HSE06 (relaxed in HSE06) gives an O vacancy in amorphous InGaZnO4 (168-atom sample no. 7) (remark: a learned potential made the glass; not checked against measurements; the RPA puts such levels lower in energy) a CTL (+2/0) depth from the CBM, most stable site at each charge of -0.21 eV.
PBEsol on r²SCAN+rVV10 geometries predicts that a shorted capacitor of polar (Pca21) Hf0.5Zr0.5O2 (001) between W(110) electrodes (8 cation planes thick, ordered alloy, bcc W strained to fit the film, abrupt single-domain model, polarization counted from cubic fluorite, with 1/6 O added for each outermost cation at its top interface) (remark: not checked against measurements) has a shift in the average of the top and bottom electron barriers on switching the polarization from down to up of 0.00 eV and a [E(P↑) − E(P↓)]/A of -0.07 J/m^2.
r²SCAN+rVV10 on r²SCAN geometries predicts that interstitial Rh in a-SiCN:H with 39 at.% H (in charge state -1, E$_{F}$ = (E$_{VBM}$ + E$_{CBM}$)/2, averaged over the most favourable site per cell) (remark: not checked against measurements; the glass is a bond-switching model) has a solution energy with respect to elemental bulk Rh of 1.66 eV and a solution energy relative to a free rhodium atom of -4.13 eV.
r²SCAN+rVV10 gives a C atom (in a molecule with no bond to the surface; bonded to 4 C) of intact adsorbed tBuCOOH on low-cristobalite SiO$_{2}$ (101) facet terminated by single silanols at 4.9/nm² (coverage = 0.61/nm2) a smallest bond length d(C–C) of 1.52 Å, a maximum C–C bond length of 1.54 Å and a vertical offset Δz from the highest non-H atom of the pre-adsorption surface of 2.6 Å.